Simulation summary

According to rev-vdW-DF2, AlBr3 adsorbate on D0₂₃-type ZrAl3(110), Al termination has a shortest Al–Zr bond length between adsorbate and surface of 2.79 Å, a shortest Al_ads–Al_surf distance of 2.82 Å, a shortest Br–Al bond length between adsorbate and surface of 2.53 Å and a maximum Al-Br bond length within the adsorbate of 2.61 Å.